Computed values

AgPd(SO$_{4}$)$_{2}$ [P$\bar{1}$] / DFT-r2SCAN / ΔE$_{hull}$ 18 meV/atom / cohesive energy 3.99 eV atom⁻¹ / ρ 4.71 g cm⁻³
Ba$_{2}$Ag$_{2}$ZnO$_{2}$Se$_{2}$ [Cmce] / DFT-r2SCAN / m*$_{h}$,∥c 0.65 mₑ / hole mass along the b-axis 0.66 mₑ / effective mass of holes in the a direction 6.9 mₑ